{"compound": "Q³ α-cristobalite SiO2(101) surface (4.9 SiOH nm⁻²)", "system": "band of the C-C stretch of CH bonded to two C and Hf (mixed with the bend of CH bonded to two C and Hf; 2 modes per cell) at the reacting site after the step O-H* + HfCp(NMe2)3 → O-Hf(C5H5)(NMe2)2* + HNMe2, cell area 1.6 nm²", "method": "rev-vdW-DF2", "remark": "such values missed their lab check in r2SCAN+rVV10; the product may have lower forms", "harmonic vibrational frequency (intensity-weighted average) [cm⁻¹]": 1364}